{"compound": "ScV2Ga4(101) surface", "space_group": "I4/mmm, No. 139", "system": "12.0 Å film", "method": "GGA-PBEsol", "surface energy σ [J m-2]": 1.77}
{"compound": "La3Ni2N3P2", "space_group": "I4/mmm, No. 139", "method": "GGA-PBEsol", "electronic density of states near the Fermi level (within about 0.4 eV) [states/eV per atom]": 0.314}
{"compound": "Sc3TiN4", "space_group": "Cmmm", "system": "neutral Ti-on-Sc antisite (site 1 of 2), 32-atom cell, from the pure elements", "method": "MACE-MPA-0 (machine-learned potential)", "formation energy [eV]": 0.63}
{"compound": "HfZrI2Br2Cl2", "space_group": "C2", "method": "TM", "remark": "doubtful: it includes the strain energy of another functional's geometry", "enthalpy of formation [eV atom⁻¹]": -1.53}
{"compound": "ordered Ba0.5Sr0.25Ca0.25", "space_group": "F-43m, No. 216", "system": "neutral Ba_Ca, 32-atom cell", "method": "r²SCAN", "electronic density of states near the Fermi level (within about 0.4 eV) [states/eV per atom]": 1.381}
{"compound": "Ir3Co4", "space_group": "Imm2, No. 44", "method": "r²SCAN", "remark": "not the ground state; doubtful", "volume [Å³ per atom]": 12.5}
{"compound": "HfZrSSe3", "space_group": "P2/m", "system": "As substituting for Se (site 2 of 3), 1 in 12", "method": "LDA", "calculated HOMO-LUMO energy gap ΔE_HL [eV]": 0.000}
{"compound": "Ag5RhCo6Al4", "space_group": "Fmm2, No. 42", "method": "GGA-PBEsol", "net magnetization [μB/atom]": 0.47}
{"compound": "Mg2Cu3P(10-10) surface", "space_group": "P63/mmc, No. 194", "system": "8.6 Å film", "method": "PET-OMat-S (machine-learned potential)", "surface energy σ [J m-2]": 1.09}
{"compound": "In3Al2GaAs3Sb3", "space_group": "P31m", "method": "GAM", "volume [Å³ per atom]": 31.0}
{"compound": "TaVPt6", "space_group": "P4/mmm", "system": "Nb substituting for V, 1 in 4", "method": "GGA-PBEsol", "substitution energy [eV]": -0.35}
{"compound": "ordered Hf0.5Ti1.5GaSi2", "space_group": "Cm, No. 8", "method": "GGA-PBEsol", "enthalpy of formation [eV atom⁻¹]": -0.59}
{"compound": "Ni3Ti-type TiPt3", "system": "Na_Pt (site 1 of 2), 8.33% Na", "method": "r²SCAN+D3(BJ)-ATM", "remark": "doubtful: the average over energy may be far from the value at the Fermi level itself, and can even change the other way", "electronic density of states near the Fermi level (within about 0.4 eV) [states/eV per atom]": 0.482}
{"compound": "spinel zinc gallium oxide", "system": "Ti_Zn, 25% Ti", "method": "GGA-PBEsol", "remark": "doubtful: the moment doesn't fit the electron count, so bands are partly filled on this k-mesh", "M_tot per cell [μB]": 1.22, "largest on-site spin moment [μB]": 0.885}
{"compound": "Sc6As2PSb3", "space_group": "C2/m, No. 12", "method": "r²SCAN", "volume [Å³ per atom]": 22.5}
{"compound": "niobium(IV) sulfide", "space_group": "R-3m, No. 166", "method": "r²SCAN+D3(BJ)", "volume [Å³ per atom]": 19.7}
{"compound": "ordered Hf0.875Zr0.125N", "space_group": "P-1, No. 2", "system": "O_N (site 3 of 4), 1 in 16", "method": "r²SCAN", "a [angstrom]": 3.206, "lattice constant b [angstrom]": 7.170, "unit-cell parameter c [angstrom]": 8.491, "mean distance between the dopant and its 6 nearest neighbours [angstrom]": 2.355, "relative variation of the volume per atom [%]": 0.151}
{"compound": "TaWMo2C4(11-20) surface", "space_group": "P3m1, No. 156", "system": "4.4 Å film", "method": "r²SCAN+SOC", "calculated band gap [eV]": 0.00}
{"compound": "ordered GaSe0.5S0.5", "space_group": "Cm, No. 8", "system": "freestanding sheet, 1 layer", "method": "r²SCAN+D4", "calculated minimum direct energy gap [eV]": 2.680}
{"compound": "K4InBr5", "space_group": "I4/m", "method": "MACE-MPA-0 (machine-learned potential)", "B_0 [GPa]": 15}
{"compound": "CoSb2O3Br2", "space_group": "P-1, No. 2", "method": "HSE06", "remark": "not the ground state", "net magnetization [μB/atom]": 0.38}
{"compound": "LaSeO3F(010) surface", "space_group": "P21/m, No. 11", "system": "14.7 Å film", "method": "r²SCAN", "remark": "doubtful: the cells may differ in a second way, such as a distortion that only some of them made, so their differences needn't come from the stated change", "electron affinity (EA) [eV]": 2.25}
{"compound": "Ti4SiCN", "space_group": "Cmc21", "method": "GGA-PBEsol", "volume [Å³ per atom]": 12.1}
{"compound": "ordered La2Te0.75S2.25", "space_group": "C2, No. 5", "method": "PET-OMat-S+D3(BJ) (machine-learned potential)", "transverse wave speed c_T in a polycrystalline solid [km/s]": 1.905, "Debye temperature from elastic constants [K]": 199.4}